Computed values

Task: estimate the DFT (r2SCAN) result for ZrSnO4 (C2/c).
Answer: mean distance from Zr to its 8 nearest neighbours 2.238 Å

Q: What does DFT (r2SCAN) give for intermetallic Zr2TaRu6In3 (No. 65)?
A: The mean distance from Zr to its 8 nearest neighbours is 2.768 Å.

Q: What does DFT (r2SCAN) give for intermetallic ZrTa2Ru6In3 (No. 65)?
A: The mean distance from Zr to its 8 nearest neighbours is 2.744 Å.

Task: estimate the DFT (r2SCAN) result for Zr2TiCo6Ge3 (zirconium titanium cobalt germanide) (No. 71).
Answer: mean distance from Zr to its 8 nearest neighbours 2.615 Å

Task: estimate the DFT (r2SCAN) result for Y4HfZr3Sb4 (yttrium hafnium zirconium antimonide) (No. 12).
Answer: mean distance from Zr to its 8 nearest neighbours 3.046 Å and mean distance from Hf to its 8 nearest neighbours 3.039 Å

Q: What does DFT (r2SCAN) give for intermetallic Hf2ZrTa3Mn6 (No. 65)?
A: The mean distance from Zr to its 8 nearest neighbours is 2.733 Å.